Task: estimate the r2SCAN+D3(BJ) result for SiBr4 (P21/c) (at 0.5 GPa) (remark: doubtful).
Answer: harmonic average of the effective mass of holes over crystal directions 2.675 m0

Q: What does DFT (r2SCAN) give for Na₄MoWO₈ (No. 216) (+1.2% [110] uniaxial strain) (remark: doubtful)?
A: The harmonic average of the effective mass of holes over crystal directions is 5.798 m0.

Q: What does DFT (PBE) give for PbZnSSe (P3m1)?
A: The harmonic average of the effective mass of holes over crystal directions is 0.617 m0.

Q: What does rev-vdW-DF2 give for Al₃B₅N₈ (No. 44) (P = 3 GPa) (remark: doubtful)?
A: The harmonic average of the effective mass of holes over crystal directions is 1.176 m0.